First-principles data

## F segregated at the Σ5 (310)[001] symmetric tilt grain boundary in bcc W, solute coverage of one atom per 0.79 nm²
r²SCAN results
remark: this method missed its lab check
minimum segregation energy over all sites, relative to a substitutional site in bulk W (negative if bound): -2.91 eV